{"compound": "cubic Laves phase YCo2", "space_group": "Fd-3m", "system": "Ca substituting for Y, 1 in 8", "method": "r2SCAN", "substitutional energy [eV]": 0.83}
{"compound": "CdPb₃S₂Te₂", "space_group": "Pm, no. 6", "system": "gallium-for-cadmium substitution, 1 in every 4 substituted", "method": "r2SCAN", "substitutional energy [eV]": 0.72}
{"compound": "thallium copper bismuth chloride TlCu₂BiCl₆", "space_group": "R3̄, no. 148", "system": "lead-for-bismuth substitution, 1 in every 4 substituted", "method": "r2SCAN", "substitutional energy [eV]": -0.32}
{"compound": "SrCu₂Al₃ intermetallic", "space_group": "Cmcm, no. 63", "system": "gallium-for-aluminum substitution (7-fold site), 1 in every 12 substituted", "method": "PBEsol", "substitutional energy [eV]": -0.12}
{"compound": "Y2AgZn4Al3", "space_group": "C222", "system": "Cd substituting for Zn (site 2 of 3), 1 in 12", "method": "r2SCAN", "substitutional energy [eV]": 0.42}
{"compound": "FeAl", "space_group": "Pm-3m", "system": "Ir substituting for Al, 1 in 16", "method": "SevenNet-l3i5 (machine-learned potential)", "substitutional energy [eV]": 1.13}
{"compound": "V3RuRh4", "space_group": "Amm2", "system": "Ti substituting for V (site 1 of 3), 1 in 12", "method": "r²SCAN+rVV10", "remark": "doubtful: it includes the strain energy of another functional's geometry", "substitutional energy [eV]": -1.03}
{"compound": "Sr₄PtAg intermetallic", "space_group": "P4/mmm, no. 123", "system": "mercury-for-silver substitution, 1 in every 4 substituted", "method": "HSE06", "remark": "doubtful: it includes the strain energy of another functional's geometry", "substitutional energy [eV]": -0.43}
{"compound": "barium strontium oxide BaSr₃O₄", "space_group": "Pm3̄m, no. 221", "system": "phosphorus-for-oxygen substitution (next to 6 Sr), 1 in every 16 substituted", "method": "BEEF-vdW", "substitutional energy [eV]": 5.59}
{"compound": "KCd4As3", "space_group": "R-3m", "system": "S substituting for As (8-fold site), 1 in 12", "method": "HSE06", "remark": "doubtful: it includes the strain energy of another functional's geometry", "substitutional energy [eV]": -0.05}
{"compound": "BaLaAu₂Zn₂ intermetallic", "space_group": "P3̄m1, no. 164", "system": "aluminum-for-zinc substitution, 1 in every 8 substituted", "method": "HSE06", "substitutional energy [eV]": -0.10}
{"compound": "barium titanium oxide BaTiO₃", "space_group": "C222₁, no. 20", "system": "antimony-for-titanium substitution (site 2 of 2), 1 in every 6 substituted", "method": "r²SCAN-L", "remark": "doubtful: it includes the strain energy of another functional's geometry", "substitutional energy [eV]": 6.29}